Simulation summary

pristine monoclinic HfO2(-111), surface O atom (bonded to 2 Hf, and to In of the adsorbate; level with the adsorbate-free surface's top heavy atom) beside intact adsorbed InMe3, coverage 0.76 per nm²
functional: r2SCAN on r2SCAN+rVV10 geometries
Bader charge of O (ground state): -1.28 e
Bader charge of O (with the core hole, counting its charge): -0.78 e

fluorine-terminated (101) surface of α-cristobalite SiO2 with 4.9 F atoms/nm², surface O atom (bonded to 2 Si; 1.4 Å below the surface's top heavy atom; one of 4 alike)
functional: r2SCAN on r2SCAN+rVV10 geometries
Bader charge of O (ground state): -1.60 e
Bader charge of O (with the core hole, counting its charge): -0.88 e

amorphous Al2O3 surface with OH at an areal density of 7.2 nm⁻², surface O atom (bonded to 3 Al; accepting an H bond from O; 2.9 Å below the adsorbate-free surface's top heavy atom) beside intact adsorbed SiF2, coverage 0.90 per nm²
functional: r2SCAN on r2SCAN+rVV10 geometries
remark: one small patch, and a learned potential made the glass; the surface is metastable, as it has a lower form; a bond of the surface opens
Bader charge of O (ground state): -1.63 e
Bader charge of O (with the core hole, counting its charge): -0.94 e